DFT results

Calculations on the (11-20) surface of Mo2GaC [R3m] (9.0 Å film) with r²SCAN yield an electron work function of 4.04 eV.

With r²SCAN, we obtain for a neutral Sc-on-Sr antisite (site 2 of 2) in Sr3ScIn12 [P4/mmm] (32-atom cell) an average DOS within approximately ±0.4 eV of the Fermi level of 0.494 states/eV per atom.

Calculations on Ag8PdZnAl2 [P4mm] (middle pair) with HISS yield an average DOS within approximately ±0.4 eV of the Fermi level of 0.232 states/eV per atom.

With MACE-MPA-0 (machine-learned potential), we obtain for Ba2CaNbO6 [C2/m] a volume per atom of 15.9 Å³ per atom.

With PBEsol, we obtain for a neutral Pd interstitial in MgPd4As2 [P1] (28-atom cell) an average DOS within approximately ±0.4 eV of the Fermi level of 0.361 states/eV per atom.

With HSE06+D3(BJ), we obtain for an As dopant on a S site (site 4 of 4) in Hf2SnS4Se2 [P3m1] (on 1 of 16 sublattice sites) (remark: doubtful: a missing or small moment may come from starting with too little spin, or none) a calculated largest spacing between adjacent energy levels near the Fermi level of 0.729 eV, a calculated E_gap (HOMO-LUMO) of 0.000 eV, a net spin magnetic moment per cell of 0.000 μB and a largest atomic spin magnetic moment of 0.000 μB.

With PBEsol, we obtain for a PoSe3(001) slab [Im-3m] (film thickness 17.6 Å) a γ_surf of 0.30 J m⁻².

Calculations on a Ca2GaGeAs(010) slab [P2_1/m] (film thickness 4.1 Å) with LDA yield a γ_surf of 0.75 J m⁻².

With PBEsol, we obtain for ScHfZr2 [Pnma] an average DOS within approximately ±0.4 eV of the Fermi level of 1.022 states/eV per atom.

With SevenNet-0 (machine-learned potential), we obtain for a Ge dopant on a Pd site in TiPd2 [I4/mmm] (on 1 of 18 sublattice sites) a substitution energy E_sub of -0.01 eV.

Calculations on a Te dopant on a Br site (5-fold site) in CsBeBr3 [C2/m] (on 1 of 24 sublattice sites) with r²SCAN yield a net spin magnetic moment per cell of 1 μB and a largest atomic spin magnetic moment of 0.375 μB.

Calculations on a Zn dopant on an In site in CdIn2Se4 [I4_1/amd] (on 1 of 8 sublattice sites) with r²SCAN yield a lattice parameter a of 8.030 Å, a lattice constant c of 11.43 Å, an average nearest-neighbor distance at the 6-coordinate dopant site of 2.660 Å and a change in cell volume per atom of -1.547 %.